DFT results

r2SCAN run on TiIn₃ (space group Cmmm) finished: ρ_calc = 7.33 g/cm^3, energy relative to competing phases = 55 meV/atom, cohesive energy = 3.13 eV per atom, density of states at the Fermi energy = 0.50 per eV per atom
r2SCAN run on Nb₅B₃C (space group Cmcm) finished: volume = 12.4 Å3/atom
r2SCAN run on PrBiO₃ (space group Pnma) finished: ρ_calc = 7.82 g/cm^3, energy relative to competing phases = 87 meV/atom
r2SCAN run on NaCuSe (space group P4/nmm) finished: heat of formation = -0.72 eV per atom
r²SCAN+rVV10, averaged at 300 K run on AgSbI₄ (space group P2/m) finished: avg. m_h* = 1.27 m₀
PBE run on CaIr₂Si₂ (space group I4/mmm) finished: volume = 16.9 Å3/atom
r²SCAN with independent particles and r²SCAN's gap, at long wavelengths run on ZrOTe (space group P4/nmm) finished: Δn(ω→0) in the IPA = 0.651, static refractive index in the independent-particle approximation = 3.26
r²SCAN+rVV10 run on β1-Cu₃Al finished: heat of formation = -0.18 eV per atom [observed: Cu3Al (phase not stated): formation enthalpy -16.8 kcal/mol (298 K)]
PBEsol, at 300 K with vibrations run on BaC6 (space group P6/mmm) finished: PBEsol volume at 300 K including vibrational effects = 12.26 Å3/atom
r²SCAN+rVV10 run on NbSe2Cl2 (space group C2/m) finished: maximum eigenvalue of the hole effective-mass tensor = 6.52 m₀, separation ΔE between the top valence band and the next lower band at the hole band edge = 1.11 eV, minimum energy separation to the next conduction band for states near the CBM = 0.87 eV, minimum energy spacing between the highest and second-highest valence bands near the band edge = 0.89 eV, electron mass m_n* along the lightest direction parallel to the layers = 0.36 m₀, in-plane electron effective mass anisotropy ratio (max/min) = 41.4
r2SCAN run on Ta3MoNi4Si4 (space group Pm) finished: bulk modulus B_0 = 239 GPa
rev-vdW-DF2 run on PtGa₂Cl₆ (space group Fm-3m) finished: net magnetization = 0.00 μB per atom
r2SCAN run on Au₅Hg (space group C2/m) finished: heat of formation = 0.03 eV per atom
r²SCAN+rVV10 run on Ge₂BrF₃ (space group P-3m1) finished: heat of formation = -1.76 eV per atom
PBEsol run on Na2H(OH) (space group Cm) finished: largest e_33 over all crystal orientations = 1.08 C/m2, maximum electromechanical coupling coefficient k_t² = 30.1 %, maximum thickness-shear electromechanical coupling coefficient k² = 51.7 %, largest transverse piezoelectric stress coefficient e31,f of a film clamped in plane = 1.65 C/m2, (e31,f²/ε)_max = 14.9 GPa
r²SCAN+rVV10 run on Ba2NbSbO6 (space group R3) finished: volume = 15.9 Å3/atom